r2SCAN gives GeSi3Ti2 (space group #59) a calculated bandgap of 0.0 eV.
r²SCAN+U gives Fe2OF3 (space group Pmn21) a calculated bandgap of 1.0 eV.
r2SCAN gives Ti4GaAl (space group P4/mmm) a calculated bandgap of 0.0 eV.
HSE06 gives Cl5Fr2Na3 (space group #71) a calculated bandgap of 5.6 eV.